Computed values

CaAuAl4 in Cmcm, 197Au Mössbauer spectrum | r2SCAN | Au quadrupole splitting: 0.52 mm/s | electric field gradient V$_{zz}$ at Au: 4.38 ×10²¹ V/m² | gold electric field gradient (EFG) asymmetry parameter: 0.91
GeSb$_2$Te$_4$ in R3m | GW (G0W0 from HSE06) | computed electronic band gap: 0.45 eV
IrRbF$_5$ in C2/c | r2SCAN | Ir spin moment magnitude (with SOC): 0.36 μ_B
HgNa$_4$Se$_3$ in Cc | r2SCAN+rVV10 | electric field gradient V$_{zz}$ at Hg: 58.9 ×10²¹ V/m² | mercury electric field gradient (EFG) asymmetry parameter: 0.29 | magnitude of e²qQ/h at the Hg site: 551 MHz | max. NQR freq. (Hg): 279 MHz